Compound; Space group; System; Theory; Remark; Result
trigonal Mg5SnS4Te2; P3m1; -; PBEsol; -; energy of formation -0.95 eV/atom
CrIr; P4/mmm; -; SCAN; doubtful: it includes the strain energy of another functional's geometry; energy of formation -0.27 eV/atom
tetragonal Hf3SnO8; P-4m2; -; r2SCAN; -; "density 9.756 g/cm³; mean distance to the nearest neighbour 2.040 Å; lattice constant a 3.561 Å; lattice constant c 10.50 Å; mean distance from the Sn site to its 4 nearest neighbours 2.046 Å"
tetragonal Ag3Ni4Si; P4/mmm; at p = 9 GPa; r2SCAN; doubtful: the average over energy may be far from the value at the Fermi level itself, and can even change the other way; density of states within about 0.2 eV of the Fermi level 0.705 states/eV per atom
tetragonal ZnGaAlS4; I-4; -; MACE-MPA-0 (machine-learned potential); -; volume 21.6 Å³/atom
cubic YFe2; Fd-3m; -; r2SCAN; doubtful; volume 16.5 Å³/atom
orthorhombic Ru3Al2B2; Cmmm; -; PBEsol; -; elastic Debye temperature 553.3 K
Fe5CoAl2; Pbam; -; r2SCAN; -; "density 6.749 g/cm³; mean distance to the nearest neighbour 2.465 Å; lattice constant a 5.017 Å; lattice constant b 9.873 Å; lattice constant c 3.895 Å; mean distance from the Al site to its 12 nearest neighbours 2.596 Å"